DFT results

According to DFT (r2SCAN), intermetallic SrScPt2In in I-4m2, #119 has a plasma frequency of 4.01 eV, a rms Fermi velocity of 4.99 ×10⁵ m/s, a resistivity times mean free path of 16.0 ×10⁻¹⁶ Ω m², a lowest plasma frequency of 4.01 eV, a highest plasma frequency of 4.02 eV and a resistivity times mean free path along best axis of 15.5 ×10⁻¹⁶ Ω m². At the DFT (r2SCAN) level, ZnCo4Se8 (zinc cobalt selenide) in F-43m, #216 shows a computed band gap of 0.00 eV. According to DFT (r2SCAN), intermetallic MgNi4Al3 in R-3m, #166 has a mean Bader charge (Mg) of 1.59 e, a mean Bader charge (Ni) of -1.69 e and a mean Bader charge (Al) of 1.73 e. At the DFT (r2SCAN) level, Hf2Al6Si (hafnium aluminum silicide) in C2/m, #12 shows a width of hyperbolic range of 0.00 eV and a mean interband ε2 from 800 to 2500 nm of 54. At the r2SCAN shifted to the HSE06 gap + spin-orbit coupling level, Ca3BiP (calcium bismuth phosphide) in Pmmn, #59 shows a refractive index at 589 nm (along a) of 3.35, a refractive index at 589 nm (along b) of 3.82 and a refractive index at 589 nm (along c) of 3.81. At the r2SCAN+U level, CrHPO3·2H2O in P2_12_12_1, #19 shows a volume of 9.7 Å³ per atom. According to DFT (r2SCAN), CuGd3GeS7 in P6_3, #173 has a magnetisation of 0.33 T. According to r2SCAN shifted to the HSE06 gap, ScWN3 (scandium tungsten nitride) in R3c, #161 has a refractive index at long wavelengths of 3.21, an electronic permittivity of 10.3, a refractive index at 589 nm of 3.68, a birefringence at long wavelengths of 0.457, a birefringence at 589 nm of 0.662 and an onset of direct absorption at 1 per μm of 2.52 eV. According to r2SCAN+rVV10, C4H10N4O2 in P-1 has an electrons per atom (filled shells, N 2p) of 4.0 and a band centre from the valence band top (filled shells, N 2p) of -5.04 eV. At the hybrid DFT (HSE06) level, Na2SrOsO6 (sodium strontium osmium oxide) in P2_1/c, #14 shows a computed band gap of 2.13 eV. According to r2SCAN+rVV10, FrHgI3 (francium mercury iodide) in C2/m, #12 has a mean Bader basin volume (Fr) of 46.2 Å³, a mean Bader basin volume (Hg) of 28.0 Å³ and a mean Bader basin volume (I) of 51.0 Å³. At the r2SCAN+U+rVV10 level, RbCdFe2Cl8 in C2/m shows an electrons per atom (filled shells, Cl 3p) of 5.6 and a band centre from the Fermi level (filled shells, Cl 3p) of -2.98 eV.